rigid-ion Morse (force field) predicts that rutile SnO2 (space group P42/mnm) (-2% biaxial strain in the (110) plane) has a lowest optical phonon at the zone centre (negative if imaginary) of 153.5 cm⁻¹. rSCAN gives HfZr2TiO8 (space group P2/m) (remark: doubtful) a hole mass (harmonic mean over directions) of 0.665 m_e. PET-OMat-S (machine-learned potential) predicts that Ni$_{4}$GeSi$_{3}$ (space group R3) (remark: without LO-TO splitting) has a highest zone-center phonon of 357 cm⁻¹. PBEsol predicts that MgHgAl4O8 (space group F-43m) has a volume of 10.2 Å³ per atom. PBE predicts that CuFeP (space group P-62m) (at 2 GPa) has a lattice constant a of 5.979 Å, a lattice constant c of 3.440 Å, a density of 7.032 g/cm³, a mean distance to the nearest neighbour of 2.296 Å, a shortest distance from P to its first shell of neighbours of 2.246 Å and a longest distance from P to its first shell of neighbours of 2.514 Å. r2SCAN+SOC predicts that Hg2ZnTe3 (space group C2) (remark: without LO-TO splitting) has a highest zone-center phonon of 189 cm⁻¹. PBE gives VAl$_{2}$Sn$_{3}$ (space group C222$_{1}$) a magnetic moment of 0.00 μB per atom. Tersoff (force field) predicts that GeSi$_{3}$ (space group P2/m) (+2.4% biaxial strain in the (001) plane, other dimensions held) has a lowest optical phonon at the zone centre (negative if imaginary) of 130.3 cm⁻¹. SCAN predicts that WMo$_{3}$ (space group P2/m) has a volume of 15.6 Å³ per atom. PBE gives D022 NbAl$_{3}$ (at 3 GPa) a volume of 15.7 Å³ per atom. rev-vdW-DF2 predicts that GeSi$_{3}$C$_{3}$Sn (space group P3m1) (at 2 GPa) has a change in volume of -1.751 %. PBE predicts that LaScO$_{3}$ (space group P3m1) (on the lattice of LaYO3) has a static dielectric constant of 29.7. In the lab, unstrained LaScO3 (Pnma) shows a static permittivity of 30 (298 K). r²SCAN gives Pb$_{2}$ZrTiO$_{6}$ (space group R3m) (remark: doubtful: it includes the strain energy of another functional's geometry) an energy relative to the Pmm2 structure of -0.93 meV/atom. PET-OMat-S (machine-learned potential) gives Fe$_{13}$Mn$_{3}$ (space group P4/mmm) (remark: without LO-TO splitting) a highest zone-center phonon of 319 cm⁻¹. PBE+D3 gives AgCuS$_{2}$ (space group P2$_{1}$/c) (+1.2% biaxial strain in the (001) plane) a density of states within about 0.2 eV of the Fermi level of 0.396 states/eV per atom. PET-OMAD-S (machine-learned potential) gives Si5CGe4 (space group I-4m2) (+2% biaxial strain in the (001) plane, other dimensions held) an energy relative to the unstrained cell of 9.376 meV/atom and a mean in-plane stress, positive in tension of 3.861 GPa.